| Crystal | Symmetry | Case | Functional | Remark | Result |
|---|---|---|---|---|---|
| Sc6InGaN8 | Immm | - | PET-OMat-S (machine-learned potential) | - | K_0 191 GPa |
| MgInAl2Si2 | Pmn21 | (100) surface, 6.0 Å film | LDA | - | E_surf 0.8 J/m2 |
| CoTiF6 | Fm-3m | neutral cobalt vacancy, 32-atom supercell, referenced to the pure elements | PBEsol | not the ground state | formation energy E_f 2.8 eV |
| SnPtS2Se2 | Pm | antimony replacing selenium (next to 2 Pt and 1 Sn), 1 out of 8 | PBE | doubtful: it includes the strain energy of another functional's geometry | substitution energy E_sub 0.9 eV |
| MgAl2O4 | R3m | tin replacing aluminum (4-fold site), 1 out of 8 | r²SCAN | - | theoretical largest E_g near the Fermi energy 2.239 eV; theoretical energy gap between occupied and unoccupied states 0.022 eV |
| Ta2NbSi9C12 | P31m | - | SevenNet-l3i5 (machine-learned potential) | - | transverse sound velocity v_t of the polycrystalline aggregate 4.204 km/s; elastic Debye temperature θ_D 621.6 K |
| In2ScGaZn2O8 | Pm | - | LDA | doubtful: it includes the strain energy of another functional's geometry | formation energy from the elements -2.2 eV/atom |
| Sn2SiGe3N8 | Pm | - | PBEsol | - | CBM effective mass 0.23 m_0 |
| SnPt2S2Se4 | C2 | nanosheet, 2-layer slab | PET-MAD-S 1.6+D3(BJ) (machine-learned potential) | - | energy of cleavage 0.4 J/m2 |
| Pd4Al3Si | R3 | neutral Al-on-Si antisite, 32-atom cell, from the pure elements | PET-MAD-S 1.6 (machine-learned potential) | - | formation energy E_f -0.8 eV |
| HfZr2N3 (10-10) surface | P-3m1 | t_film = 8.3 Å | PBE | - | work function 3.8 eV |
| PdNiGeSi | Pm | lead replacing germanium (next to 2 Ge, 2 Ni and 4 Pd), 1 out of 8 | r²SCAN | - | density of electronic states g(E) within roughly 0.4 eV on either side of the Fermi level 0.291 states/eV per atom |
| CrTaO4 | Cmmm | - | PBE | without LO-TO splitting | highest phonon wavenumber at q = 0 (without LO–TO splitting) 767 1/cm |
| Na2TaNbO6 | R3m | - | PBEsol | - | mean atomic volume 12 Å^3/atom |
| Mg2LaNi (0 0 1) surface | Cmcm | t_film = 8.2 Å | MACE-MPA-0 (machine-learned potential) | - | E_surf 1.0 J/m2 |
| γ-MoC (11-20) surface | - | t_film = 8.7 Å | PBEsol | - | E_surf 3.8 J/m2 |